With anisotropic Eliashberg theory in r²SCAN, we obtain for N4OTi5 (R-3m) a superconducting transition temperature from anisotropic Eliashberg theory with the r2SCAN functional of 25.0 K.